Calculated properties

G0W0@ωB97X-D3(BJ)//ωB97X-D3(BJ) run on gaseous Co(CO)(NO)(py), name: carbonyl(nitrosyl)(pyridine)cobalt (remark: not checked against measurements; spin-contaminated) finished: binding energy of occupied level 31 (counted from the highest, with levels of like energy grouped) = 18.3 eV, binding energy of occupied level 32 (counted from the highest, with levels of like energy grouped) = 18.8 eV, binding energy of occupied level 33 (counted from the highest, with levels of like energy grouped) = 19.4 eV, binding energy of occupied level 34 (counted from the highest, with levels of like energy grouped) = 21.2 eV, binding energy of occupied level 35 (counted from the highest, with levels of like energy grouped) = 21.6 eV, binding energy of occupied level 36 (counted from the highest, with levels of like energy grouped) = 25.3 eV
G0W0@ωB97X-D3(BJ)//ωB97X-D3(BJ) run on gaseous Rh(acac)(chd), name: (acetylacetonato)(1,3-cyclohexadiene)rhodium (remark: not checked against measurements) finished: binding energy of occupied level 31 (counted from the highest, with levels of like energy grouped) = 23.6 eV, binding energy of occupied level 32 (counted from the highest, with levels of like energy grouped) = 24.3 eV, binding energy of occupied level 33 (counted from the highest, with levels of like energy grouped) = 26.3 eV, binding energy of occupied level 34 (counted from the highest, with levels of like energy grouped) = 31.0 eV